{"formula": "ZnPtZr2", "sg": "P4mm, #99", "xc": "revPBE", "formation energy from the elements [eV atom⁻¹]": -0.60}
{"formula": "MnGaSr2O5F", "sg": "Pmmm, #47", "xc": "DFT (PBE)", "remark": "not the ground state; doubtful: it includes the strain energy of another functional's geometry", "formation energy from the elements [eV atom⁻¹]": -2.36}
{"formula": "AlTi6SiC4", "sg": "P-6m2, #187", "xc": "DFT (PBEsol)", "formation energy from the elements [eV atom⁻¹]": -0.88}
{"formula": "NbCo2Fe3O8", "sg": "C2, #5", "xc": "PBE+U", "formation energy from the elements [eV atom⁻¹]": -1.87}
{"formula": "Ni3RuSi4", "sg": "Pm, #6", "xc": "DFT (PBEsol)", "remark": "doubtful: it includes the strain energy of another functional's geometry", "formation energy from the elements [eV atom⁻¹]": -0.60}
{"formula": "GaVO4", "sg": "Cmmm", "xc": "r2SCAN meta-GGA", "formation energy from the elements [eV atom⁻¹]": -2.24}
{"formula": "TlGaTe2", "sg": "R-3m", "xc": "PET-OMat-S (machine-learned potential)", "formation energy from the elements [eV atom⁻¹]": -0.22}
{"formula": "GeSn2N4", "sg": "Pm, #6", "xc": "MACE-MPA-0 (machine-learned potential)", "formation energy from the elements [eV atom⁻¹]": 0.17}
{"formula": "ordered InTe0.25Se0.25S0.5", "sg": "P3m1, #156", "xc": "MACE-MPA-0+D3(BJ) (machine-learned potential)", "formation energy from the elements [eV atom⁻¹]": -0.47}
{"formula": "Ru5Ni3Ag2", "sg": "Cmmm", "xc": "DFT (PBE)", "formation energy from the elements [eV atom⁻¹]": 0.44}
{"formula": "NiPd2CoGe4", "sg": "Pm, #6", "xc": "MACE-MPA-0 (machine-learned potential)", "formation energy from the elements [eV atom⁻¹]": -0.32}
{"formula": "SbGa3N4", "sg": "Pm", "xc": "PET-MAD-S 1.6 (machine-learned potential)", "formation energy from the elements [eV atom⁻¹]": -0.15}
{"formula": "Mg2Cu3Ag", "sg": "R-3m", "xc": "SevenNet-0 (machine-learned potential)", "formation energy from the elements [eV atom⁻¹]": -0.12}
{"formula": "ScHF", "sg": "F-43m, #216", "xc": "SevenNet-0 (machine-learned potential)", "formation energy from the elements [eV atom⁻¹]": -1.86}
{"formula": "Ge6O", "sg": "P-31c, #163", "xc": "DFT (PBEsol)", "formation energy from the elements [eV atom⁻¹]": 0.05}
{"formula": "ordered Ta0.5Nb0.5N", "sg": "P3m1, #156", "xc": "PET-OMat-S (machine-learned potential)", "formation energy from the elements [eV atom⁻¹]": -0.75}
{"formula": "Ni3Zr2Ca2O8", "sg": "I4/mmm, #139", "xc": "DFT (PBE)", "remark": "doubtful: it includes the strain energy of another functional's geometry", "formation energy from the elements [eV atom⁻¹]": -1.91}
{"formula": "NiCo2Ta3Si3", "sg": "P3m1, #156", "xc": "DFT (PBEsol)", "remark": "doubtful: it includes the strain energy of another functional's geometry", "formation energy from the elements [eV atom⁻¹]": -0.35}
{"formula": "W2ReO9", "sg": "P-3m1", "xc": "DFT-LDA", "formation energy from the elements [eV atom⁻¹]": -2.38}
{"formula": "silicon disulfide (SiS2)", "sg": "P42/nmc, #137", "xc": "PET-MAD-S 1.6 (machine-learned potential)", "remark": "doubtful: it includes the strain energy of another functional's geometry", "formation energy from the elements [eV atom⁻¹]": -0.72, "measured": "SiS2 (Ibam): formation enthalpy = -250.6 kJ/mol (298 K)"}
{"formula": "PbMnS2", "sg": "C2/m, #12", "xc": "PET-OMat-S (machine-learned potential)", "formation energy from the elements [eV atom⁻¹]": -0.49}
{"formula": "W3HfS8", "sg": "P-6m2", "xc": "PBE+D3(BJ)", "formation energy from the elements [eV atom⁻¹]": -1.03}
{"formula": "ordered Ba0.5Sr0.5Hf0.5Ti0.5O3", "sg": "Pmmm, #47", "xc": "WC", "formation energy from the elements [eV atom⁻¹]": -3.49}
{"formula": "ordered SnGe0.5Si0.5O3", "sg": "R3, #146", "xc": "DFT (PBEsol)", "formation energy from the elements [eV atom⁻¹]": -1.90}
{"formula": "Ga2SeS", "sg": "P-6m2", "xc": "PBE+D3", "formation energy from the elements [eV atom⁻¹]": -0.68}
{"formula": "B2NSb", "sg": "P-6m2, #187", "xc": "DFT-LDA", "formation energy from the elements [eV atom⁻¹]": 1.51}
{"formula": "Ga4ScYN6", "sg": "Cm, #8", "xc": "SevenNet-l3i5 (machine-learned potential)", "formation energy from the elements [eV atom⁻¹]": -0.84}
{"formula": "PtCo2Nb", "sg": "P4/mmm, #123", "xc": "WC", "formation energy from the elements [eV atom⁻¹]": -0.40}
{"formula": "Pt2LaB", "sg": "P6222, #180", "xc": "DFT (PBEsol)", "remark": "doubtful: it includes the strain energy of another functional's geometry", "formation energy from the elements [eV atom⁻¹]": -0.87}
{"formula": "ordered NbS1.75Se0.25", "sg": "Cm, #8", "xc": "DFT (PBE)", "remark": "doubtful: it includes the strain energy of another functional's geometry", "formation energy from the elements [eV atom⁻¹]": -1.00}
{"formula": "AgScI4", "sg": "P2/m, #10", "xc": "PET-OMat-S+D3(BJ) (machine-learned potential)", "formation energy from the elements [eV atom⁻¹]": -1.17}
{"formula": "Zr2Mo3N5", "sg": "R-3m, #166", "xc": "DFT (PBE)", "remark": "doubtful: it includes the strain energy of another functional's geometry", "formation energy from the elements [eV atom⁻¹]": -0.74}